Computed values

- Ba1 Pd1 Se2 in Cmcm, at 300 K: r²SCAN+rVV10 lattice contribution to the thermal conductivity parallel to a 1.3 W/m·K, lattice thermal conductivity κ_l in the b direction 1.4 W/m·K, lattice thermal conductivity along the c axis 1.7 W/m·K